First-principles data

formula & space group & system & functional & bulk modulus [GPa] \\
\hline
cubic ordered Ta$_{0.625}$Nb$_{0.375}$ & Im$\bar{3}$m & - & DFT-PBEsol & 199 \\
tetragonal ordered ZnSe$_{0.2}$Te$_{0.8}$ & I$\bar{4}$m2 & - & DFT-PBEsol & 53 \\
hexagonal RaO (radium oxide) & P6$_3$/mmc & - & PET-MAD-S 1.6 (machine-learned potential) & 66 \\
tetragonal Cu$_2$MgF$_8$ & I422 & - & PET-MAD-S 1.6 (machine-learned potential) & 55 \\
MnWCr4 & Pmma & - & PET-OMat-S (machine-learned potential) & 201 \\
orthorhombic Ni$_6$CoFe$_5$ & Immm & - & PET-OMat-S (machine-learned potential) & 175 \\
orthorhombic PtRh$_5$ & Cmmm & - & SevenNet-0 (machine-learned potential) & 261 \\
Hg4SSeTe2 & C2/m & - & PET-OMat-S (machine-learned potential) & 46 \\
MgZrZn & P4/nmm & - & DFT-PBEsol & 70 \\
HgIn2S4 & I-4 & - & PBEsol+D3 & 39 \\
orthorhombic PtFe$_7$ & Pmmm & - & DFT-PBEsol & 191 \\
CaNi3Si2 & P6/mmm & - & DFT (r2SCAN) & 139 \\
rhombohedral Al$_2$Mg$_3$O$_6$ & R3m & - & DFT-PBEsol & 159 \\
tetragonal Pb$_2$Ru & P4/mmm & - & DFT (LDA) & 78 \\
tetragonal ZnNi$_9$Sb$_2$ & I4/mmm & I4/mmm site ordering, fraction of unlike pairs = 67% & PET-OMat-S (machine-learned potential) & 170 \\
tetragonal GaNi$_5$P & P4/mmm & - & hybrid DFT (HSE06) & 203 \\
rhombohedral Zn$_6$CdSe$_7$ & R3m & - & DFT-PBEsol & 62 \\
tetragonal ZnHg$_2$CdTe$_4$ & P$\bar{4}$m2 & - & DFT (r2SCAN) & 42 \\
hexagonal V$_4$C$_2$SnPb & P$\bar{6}$m2 & - & MACE-MPA-0 (machine-learned potential) & 123 \\
trigonal Ta$_2$NbSiC$_4$ & P3m1 & - & hybrid DFT (HSE06) & 220 \\
CaIn & Pm-3m & on the lattice of CaLi & hybrid DFT (HSE06) & 20 \\
Sc3Fe2Au & P4/mmm & - & DFT-PBEsol & 126 \\
tetragonal Ni$_3$FeY$_4$ & I4/mmm & - & SevenNet-l3i5 (machine-learned potential) & 78 \\
tetragonal Al$_5$AgCo$_4$ & P4/mmm & - & DFT-PBEsol & 162 \\